Task: estimate the r2SCAN+rVV10 result for the reaction Si-O + H2O → Si-OH + H-O of one molecule with one Si-O bond in OSG (SiCOH) with two methyl groups per three Si atoms (modeled as Si27C18O45H54) (in the product state after cleavage of one typical Si–O bond (length 1.61 Å, Si–O–Si angle 145°, Si center bound to 4 O, departing O to 2 Si)) (remark: the glass is a bond-switching model).
Answer: attacked-Si Bader charge 3.25 e, Bader charge of the leaving oxygen -1.46 e, Bader charge of the molecule-derived O -1.50 e and Bader charge q(H) of the transferred atom 0.66 e

Task: estimate the r2SCAN+rVV10 result for the reaction Si-N + HCl → Si-Cl + H-N of one molecule with one Si-N bond in a-SiCN:H with 39 at.% H (modeled as Si36N22C28H54) (at one 1.77 Å bond picked as typical, with the attacked Si bonded to 1 N and 3 C, and the leaving N to 3 Si at angles of 113° and 119° to the bond, before the molecule comes) (remark: the glass is a bond-switching model).
Answer: attacked-Si Bader charge 2.87 e and Bader charge of the leaving nitrogen -2.33 e

Q: What does r2SCAN+rVV10 give for the reaction Si-H + HF → Si-F + H2 of one molecule with one Si-H bond in SiN:H (amorphous, H content 20 at.%, model Si44N62H26) (at one 1.48 Å bond picked for a low transition state, with the attacked Si bonded to H at 1.48, N at 1.69, N at 1.72 and N at 1.78 Å, and the leaving H to 1 Si, before the molecule comes) (remark: the glass is a bond-switching model)?
A: The attacked-Si Bader charge is 3.00 e and the Bader charge of the leaving hydrogen is -0.68 e.

Task: estimate the r2SCAN+rVV10 result for the reaction Si-C + H2 → Si-H + H-C of one molecule with one Si-C bond in hydrogenated amorphous silicon carbide (a-SiC:H, 42 at.% H, Si40C44H60 cell) (at one 2.1 Å bond picked for a low product, with the attacked Si bonded to 4 C, and the leaving C to 4 Si at angles of 98°, 109° and 128° to the bond, with the molecule beside it, before it reacts) (remark: the glass is a bond-switching model).
Answer: attacked-Si Bader charge 2.52 e, Bader charge of the leaving carbon -2.63 e, QTAIM charge of the molecule's attacking H atom 0.00 e and Bader charge q(H) of the transferred atom -0.02 e

Task: estimate the r2SCAN+rVV10 result for the reaction Si-C + H2O → Si-OH + H-C of one molecule with one Si-C bond in amorphous SiOCN (hydrogen content 11 at.%, cell composition Si40O40N18C10H14) (at one 1.98 Å bond picked for a low transition state, with the attacked Si bonded to 3 O and 1 C, and the leaving C to 2 H and 2 Si at angles of 101°, 102° and 140° to the bond, before the molecule comes) (remark: the glass is a bond-switching model).
Answer: attacked-Si Bader charge 3.09 e and Bader charge of the leaving carbon -1.33 e

Task: estimate the r2SCAN+rVV10 result for the reaction Si-O + CH3OH → Si-OCH3 + H-O of one molecule with one Si-O bond in a-SiO2 (before gas exposure, at one 1.64 Å bond chosen for a low TS, where the attacked Si is 4-fold coordinated by O and the leaving O is 2-fold coordinated by Si with a bond angle of 128°) (remark: a learned potential made the glass).
Answer: attacked-Si Bader charge 3.25 e and Bader charge of the leaving oxygen -1.62 e